First-principles data

Q: What does r2SCAN give for monoclinic AsOsTe (#14)?
A: The average volume per atom is 20.1 A^3/atom.

Q: What does r2SCAN+rVV10 give for tetragonal La2SeSn (#141)?
A: The incompressibility is 59 GPa.

Q: What does LAK give for trigonal Be2CaP2 (#164)?
A: The enthalpy of formation is -0.81 eV atom⁻¹.

Q: What does r2SCAN give for ReMnRh6 (P4/mmm)?
A: The average volume per atom is 13.8 A^3/atom.

Q: What does r2SCAN give for cubic AsBr6Cs2K (#225)?
A: The density is 3.75 g/cc, the E_hull (compound itself excluded from the hull) is 38 meV/atom and the E_coh per atom is 2.73 eV atom⁻¹.

Task: estimate the r2SCAN+rVV10 result for Cd2Ge2Sb3P (C2).
Answer: average volume per atom 28.6 A^3/atom

Q: What does PBEsol give for Sc6Ni2Si (Immm)?
A: The shear modulus is 36 GPa and the elastic modulus is 96 GPa.

Task: estimate the r2SCAN result for chalcopyrite BeN2Sn.
Answer: enthalpy of formation -0.43 eV atom⁻¹

Task: estimate the HSE06 result for In2SbP (I-42d).
Answer: net magnetic moment μ 0.00 Bohr magnetons per atom

Task: estimate the r2SCAN result for Hf4BN3 (P63/mmc).
Answer: enthalpy of formation -1.46 eV atom⁻¹

Task: estimate the HSE06, with r2SCAN's spin-orbit correction result for MgCdTe2 (P-4m2).
Answer: calculated band gap Eg in the photovoltaic cell 2.06 eV

Task: estimate the r2SCAN result for tetragonal FeNi6Ti (#123).
Answer: net magnetic moment μ 0.66 Bohr magnetons per atom

Q: What does r2SCAN+rVV10 with independent particles and HSE06's gap, at long wavelengths give for tetragonal Ga2SeSi (#122) (gap: HSE06, wavelength: 2000, thickness: 500)?
A: The long-wavelength refractive index (IPA) is 3.22 and the static birefringence Δn (IPA) is 0.054.

Q: What does the RPA on formation and cohesion (on r2SCAN's orbitals) give for pyrite-type RuS2?
A: The cohesive energy E_coh from ACFDT-RPA is 4.68 eV atom⁻¹ and the E_f (RPA) is -0.66 eV atom⁻¹.
As measured, RuS2 (Pa-3) has a cohesive energy of 4.88 eV per atom and a formation enthalpy of -47 kcal/mol (298 K).

Q: What does AFQMC on cohesion (with the RPA's size correction) give for monoclinic Li2O3Pb (#15)?
A: The atomisation energy per atom calculated with AFQMC is 4.15 eV atom⁻¹ and the fraction of the cohesive energy due to electron correlation is 48 %.

Q: What does HSE06 give for rhombohedral FeMn2O6Ta (#146)?
A: The calculated smallest direct gap is 3.04 eV, the calculated SOC-corrected band gap is 3.00 eV, the density is 6.52 g/cc and the E_hull (compound itself excluded from the hull) is 11 meV/atom.

Task: estimate the PBEsol result for orthorhombic Lu6Ni2Sn (#71).
Answer: incompressibility 71 GPa

Task: estimate the derived from AFQMC on cohesion (with the RPA's size correction) result for orthorhombic K2NaSb (#63).
Answer: correlation contribution to E_coh 0.970 eV atom⁻¹

Q: What does r2SCAN+U+rVV10 give for monoclinic F3Ti (#15)?
A: The shear modulus is 28 GPa and the elastic modulus is 63 GPa.

Task: estimate the HSE06 result for monoclinic As2Ba2O8Pd (#12).
Answer: calculated smallest direct gap 3.69 eV

Q: What does r2SCAN+U give for Li3CrO4 (P212121)?
A: The density is 2.67 g/cc and the E_hull (compound itself excluded from the hull) is 6 meV/atom.

Task: estimate the r2SCAN+U result for La2NiRhO6 (P21/c).
Answer: net magnetic moment μ 0.00 Bohr magnetons per atom

Q: What does the RPA on the spins' coupling (on r2SCAN+U's orbitals) give for monoclinic CoC4H2O4·3H2O (#9) (remark: too small to rank the orders)?
A: The energy of antiparallel relative to parallel spins in the random phase approximation is 0.0 meV per magnetic atom.

Q: What does r2SCAN+rVV10 give for hexagonal AsBa3P2 (#189)?
A: The average volume per atom is 34.0 A^3/atom.

Q: What does r2SCAN give for orthorhombic B6Nb2Ta3(113) (#38)?
A: The surface energy per unit area is 2.96 J m-2.

Q: What does the RPA on formation and cohesion (on r2SCAN's orbitals) give for trigonal Ge2Na2O7Pb2 (#147)?
A: The cohesive energy E_coh from ACFDT-RPA is 4.30 eV atom⁻¹ and the E_f (RPA) is -1.77 eV atom⁻¹.

Q: What does r2SCAN give for cubic CaCu3O12Rh4 (#204)?
A: The net magnetic moment μ is 0.05 Bohr magnetons per atom.

Task: estimate the r2SCAN result for tetragonal Fe3RhTi4 (#123).
Answer: average volume per atom 13.6 A^3/atom

Task: estimate the r2SCAN+rVV10 result for orthorhombic AsGaGe (#44).
Answer: calculated electronic band gap 0.73 eV

Q: What does AFQMC on cohesion (against r2SCAN) give for cubic F6GaLiTl2 (#225)?
A: The ΔE_coh (AFQMC − DFT) is 0.02 eV atom⁻¹.

Q: What does r2SCAN+rVV10 give for hexagonal GeMgPt2 (#194)?
A: The average volume per atom is 16.4 A^3/atom.

Task: estimate the r2SCAN+rVV10 result for orthorhombic FePt5 (#65).
Answer: net magnetic moment μ 0.87 Bohr magnetons per atom